Q: What does r2SCAN give for the 12 non-hydroxyl O atoms (those within 4 Å of the defect) at interstitial H (charge +1; as a hydroxyl; nearest metals In at 2.6 Å, In at 2.6 Å, In at 2.7 Å, Ga at 2.8 Å and Ga at 2.8 Å) in amorphous InGaZnO4 of low density (5.53 g/cm³) (remark: not checked against measurements; a learned potential made the glass; includes a lasting rearrangement of the glass; without the cell's charged background, about 0.2 eV higher per unit of positive charge)?
A: The mean initial-state O 1s binding-energy shift (relative to the same atoms without the defect) is 0.01 eV.